| Formula | Space group | Case | Method | Remark | Specific surface energy [J/m²] |
|---|---|---|---|---|---|
| MnFeAl2(110) slab | Fm-3m | 8.2 Å film | MACE-MPA-0 (machine-learned potential) | - | 1.7 |
| La2SbSe(11-20) slab | R-3m | 11.1 Å film | HSE06 | doubtful: it includes the strain energy of another functional's geometry | 0.9 |
| HgZnSeTe(11-20) slab | P3m1 | 6.4 Å film | PBEsol | - | 0.2 |
| Al2PAs(100) slab | Pmn2_1 | 9.8 Å film | LDA | doubtful: it includes the strain energy of another functional's geometry | 0.9 |
| Y2InN | Cmcm | (001) surface, 9.6 Å film | PET-OMat-S (machine-learned potential) | - | 0.8 |
| Nb8Mn(100) slab | I4/mmm | 9.7 Å film | optPBE-vdW | doubtful: it includes the strain energy of another functional's geometry | 2.4 |
| Ge5Si3C2(010) slab | Imm2 | 7.3 Å film | HSE06 | doubtful: it includes the strain energy of another functional's geometry | 1.0 |
| AuInSb | P3m1 | (11-20) surface, 10.1 Å film | HSEsol | doubtful: it includes the strain energy of another functional's geometry | 0.7 |
| NbRhCoGa(110) slab | F-43m | 4.3 Å film | PBEsol | - | 1.9 |
| RhAg8(001) slab | I4/mmm | 4.1 Å film | vdW-DF-C09 | doubtful: it includes the strain energy of another functional's geometry | 1.6 |
| LiNbFeSn(110) slab | F-43m | 4.3 Å film | r2SCAN | - | 1.3 |
| HfAuIn(001) slab | Cmcm | 8.4 Å film | PET-OMAD-S (machine-learned potential) | - | 1.3 |
| CsInBr3(110) slab | Fm-3m | 8.0 Å film | PBEsol | - | 0.1 |
| UBN | Cmcm | (100) surface, 5.3 Å film | r2SCAN+SOC | doubtful: it includes the strain energy of another functional's geometry | 2.6 |
| Mg2YPd4Al(11-20) slab | R-3m | 11.3 Å film | r2SCAN+D3(BJ) | doubtful: it includes the strain energy of another functional's geometry | 1.5 |
| Hf3C2(11-20) slab | R-3m | 8.2 Å film | HISS | doubtful: it includes the strain energy of another functional's geometry | 3.1 |
| Hg3S2Se(11-20) slab | P3m1 | 8.4 Å film | r2SCAN | doubtful: the cells may differ in a second way, such as a distortion that only some of them made, so their differences needn't come from the stated change | 0.2 |
| MoSi2-type Au2Al(101) slab | - | 6.2 Å film | HSE06 | doubtful: it includes the strain energy of another functional's geometry | 1.2 |
| RbSiH3(001) slab | P2_1/m | 13.2 Å film | r2SCAN | - | 0.2 |
| MgLaPd(10-10) slab | P-62m | 19.8 Å film | HISS | doubtful: it includes the strain energy of another functional's geometry | 1.0 |
| Zn2Al7 | P-31m | (10-10) surface, 4.2 Å film | r2SCAN+D3(BJ) | - | 1.2 |
| BaMoSbO6(11-20) slab | P312 | 10.8 Å film | r2SCAN | - | 0.6 |
| InGa2P2Sb | Imm2 | (100) surface, 8.1 Å film | HSE06 | - | 0.5 |
| Zr3VIn2C2(11-20) slab | P3m1 | 4.9 Å film | r2SCAN | - | 1.9 |